Computed values

DFT (LDA) run on trigonal Hf₂VS₂Se₄ [P3̄m1], -1.6% strain applied along the [0001] axis finished: density of states within about 0.2 eV of the Fermi level = 0.281 states/eV per atom, spin polarisation near the Fermi level = 63.37 %, largest spin moment on one atom = 1.140 μB
PBEsol+DMFT run on TiZnAl [P63/mmc] finished: largest lasting moment of a d shell in the paramagnet = 0.151 μB, largest instantaneous moment of a d shell = 1.706 μB, mass enhancement of the quasiparticles = 1.196
r2SCAN+D4 run on RbBeAs [P63/mmc] finished: energy of formation = -0.47 eV/atom
hybrid DFT (HSE06) run on RbCrSe2 [R-3m], spins up-down-up-down finished: calculated band gap = 1.88 eV
DFT (r2SCAN) run on hexagonal LuCo₃CuC [P6/mmm], +0.8% strain applied along the [0001] axis finished: density of states within about 0.4 eV of the Fermi level = 0.853 states/eV per atom, energy relative to the unstrained cell = 0.671 meV/atom, uniaxial stress, positive in tension = 2.492 GPa
SevenNet-0 (machine-learned potential) run on Sr2Ti2SnO8 [C2/m] finished: volume = 14.3 Å³/atom
DFT (LDA) run on cubic TaIrCu₄ [F4̄3m] finished: Poisson's ratio (Hill average) = 0.314, longitudinal speed of sound in a polycrystal = 5.376 km/s, transverse speed of sound in a polycrystal = 2.798 km/s, elastic Debye temperature = 406.1 K
MACE-MPA-0 (machine-learned potential) run on WPt5 [P4/mmm], on the lattice of CrPt5 finished: bulk modulus = 317 GPa
AM05 run on NbMn2Ga [Fm-3m], spins alternating (001) planes finished: net moment = 0.00 μB/atom
DFT (r2SCAN) run on SrCaMo2O8 [I-4] finished: volume = 13.8 Å³/atom
TASK run on rhombohedral ZnGa₂GeO₆ [R3] finished: mean electron mass = 0.28 m_e
PET-OMat-S (machine-learned potential) run on orthorhombic Ca₂Co₃NiSi₄ [C222] finished: bulk modulus = 108 GPa
hybrid DFT (HSE06) run on hexagonal ordered Cs₂KSb₀.₅P₀.₅ [P6̄m2], +2% strain applied along the [0001] axis finished: calculated band gap = 0.68 eV
SCAN run on hexagonal Bi₂CN₂O₂ [P6₃/mmc] (remark: doubtful) finished: mean electron mass = 0.74 m_e
DFT (r2SCAN) run on cubic Y₂Ni₂O₇ [Fd3̄m] finished: Poisson's ratio (Hill average) = 0.264, longitudinal speed of sound in a polycrystal = 7.951 km/s, transverse speed of sound in a polycrystal = 4.503 km/s, elastic Debye temperature = 676.1 K
DFT (r2SCAN) run on Ga3BN2P2 [P3m1], at 6 GPa finished: lattice constant a = 3.340 Å, lattice constant c = 11.22 Å, density = 4.749 g/cm³, mean distance to the nearest neighbour = 1.962 Å, shortest distance from B to its first shell of neighbours = 1.908 Å, longest distance from B to its first shell of neighbours = 1.983 Å